r2SCAN+rVV10 run on TmNiSb(110) on top of AgAlSe2(101) finished: work of separation = 1.54 J m⁻², shortest distance across the interface = 2.40 Å, interface dipole = -0.81 eV
r2SCAN+rVV10 run on Ba2SnO4(001) on top of V2Se9(110) finished: work of separation = 0.31 J m⁻², shortest distance across the interface = 2.89 Å, interface dipole = -1.45 eV